DFT results

According to r2SCAN+rVV10, Nb7S12F in R3 has a calculated band gap of 0.0 eV.